Computed values

Calculations on an O atom (bonded to 1 In and 2 Ga; 3.39 Å from the defect) at interstitial H (charge -1; as a hydroxyl; nearest metals Zn at 2.1 Å, Ga at 2.3 Å, Ga at 2.5 Å, In at 2.9 Å and In at 3.2 Å) in melt-quenched amorphous InGaZnO4 (quench rate 270 K/ps) with DFT-r2SCAN (remark: not checked against measurements; a learned potential made the glass; metals trap two of the electrons, and in HSE06 such forms are almost never as stable as charge +1; includes a lasting rearrangement of the glass; without the cell's charged background, about 0.2 eV higher per unit of positive charge; with the core hole its sign may differ) yield an initial-state O 1s binding-energy shift (relative to its element's mean in the defect-free film) of 0.47 eV and an initial-state O 1s binding-energy shift (relative to the same atom without the defect) of -0.24 eV.